DFT results

crystal  symmetry  case  functional  result
cubic BaZrO3  Pm-3m  -  AMSET without the carriers' screening of phonons (r²SCAN's bands fitted to HSE06's, with spin-orbit coupling)  AMSET thermopower at 900 K for 10¹⁹ cm⁻³ hole doping 631 μV/K; inverse hole lifetime due to polar phonons in the impurity-free crystal at 900 K 1104.2 per ps; ratio of POP to total scattering rate for holes in the pristine crystal at T = 900 K 97 %; thermoelectric power factor (PF) anisotropy ratio, best/worst axis, with hole doping optimized for the best axis (AMSET, T = 900 K) 1.0
SiTeS  P21/c, No. 14  -  AMSET without the carriers' screening of phonons (r²SCAN's bands fitted to HSE06's, with spin-orbit coupling)  AMSET thermopower at 900 K for 10¹⁹ cm⁻³ hole doping 611 μV/K; inverse hole lifetime due to polar phonons in the impurity-free crystal at 900 K 262.9 per ps; ratio of POP to total scattering rate for holes in the pristine crystal at T = 900 K 64 %
GeTe  Pnma, No. 62  -  AMSET without the carriers' screening of phonons (r²SCAN's bands fitted to HSE06's, with spin-orbit coupling)  AMSET thermopower at 900 K for 10¹⁹ cm⁻³ hole doping 333 μV/K; inverse hole lifetime due to polar phonons in the impurity-free crystal at 900 K 65.2 per ps; ratio of POP to total scattering rate for holes in the pristine crystal at T = 900 K 73 %; hole conductivity σp from AMSET (10¹⁹ holes/cm³, 900 K) 73 S/cm
TiSnO4  P-421m, No. 113  temperature: 900, bands: hse06, carriers: holes, doping: 19  AMSET without the carriers' screening of phonons (r²SCAN's bands fitted to HSE06's, with spin-orbit coupling)  AMSET thermopower at 900 K for 10¹⁹ cm⁻³ hole doping 464 μV/K; p-type PF_max (AMSET, 900 K) 1.8 μW/(cm K²); maximum p-type power factor along the best axis at 900 K from AMSET 2.4 μW/(cm K²); thermoelectric power factor (PF) anisotropy ratio, best/worst axis, with hole doping optimized for the best axis (AMSET, T = 900 K) 4.0; figure of merit zT at 900 K and optimal hole doping, using an assumed value of κl 0.14
Zn5Se4S  I-4  temperature: 900, bands: hse06, carriers: holes, doping: 19  AMSET without the carriers' screening of phonons (r²SCAN's bands fitted to HSE06's, with spin-orbit coupling)  AMSET thermopower at 900 K for 10¹⁹ cm⁻³ hole doping 479 μV/K; p-type PF_max (AMSET, 900 K) 13.9 μW/(cm K²); maximum p-type power factor along the best axis at 900 K from AMSET 15.0 μW/(cm K²); thermoelectric power factor (PF) anisotropy ratio, best/worst axis, with hole doping optimized for the best axis (AMSET, T = 900 K) 1.1; figure of merit zT at 900 K and optimal hole doping, using an assumed value of κl 0.73